{"compound": "MgZr2O5", "space_group": "Cmcm", "system": "temperature: 600, mass of: Mg, mass: 137.3", "method": "Boltzmann equation in r2SCAN, with Mg's mass set to 137.3", "mean lattice thermal conductivity at 600 K by the Boltzmann equation in r2SCAN, with one element's mass changed [W/(m K)]": 3.45, "lattice thermal conductivity in its best direction at 600 K by the Boltzmann equation in r2SCAN, with one element's mass changed [W/(m K)]": 3.90, "lattice thermal conductivity in its worst direction at 600 K by the Boltzmann equation in r2SCAN, with one element's mass changed [W/(m K)]": 3.15, "ratio of the best direction's lattice thermal conductivity to the worst's at 600 K by the Boltzmann equation in r2SCAN, with one element's mass changed": 1.24, "mean lattice thermal conductivity with one isotope of each element at 600 K by the Boltzmann equation in r2SCAN, with one element's mass changed [W/(m K)]": 3.46, "mean width of the phonons, as a share of their frequency, at 600 K by the Boltzmann equation in r2SCAN, with one element's mass changed [%]": 5.88}